{"compound": "ordered In₀.₅Al₀.₅F₂", "space_group": "Pnma, #62", "method": "r2SCAN", "density [g/cm³]": 4.44, "energy above competing phases [meV/atom]": 15, "cohesive energy [eV/atom]": 4.76}
{"compound": "CsGaTe₂", "space_group": "I4/mcm, #140", "method": "r²SCAN+rVV10", "density [g/cm³]": 5.21, "energy above competing phases [meV/atom]": 34, "cohesive energy [eV/atom]": 3.07}
{"compound": "Ir2Cu3Ge2", "space_group": "Ibam", "method": "r2SCAN", "density [g/cm³]": 12.85, "energy above competing phases [meV/atom]": 181, "cohesive energy [eV/atom]": 4.82, "states at Fermi level [per eV per atom]": 0.32}
{"compound": "Mg₁₁Cd₅In₂Se₁₈", "space_group": "P1, #1", "system": "spin-restricted", "method": "HSEsol", "density [g/cm³]": 4.26}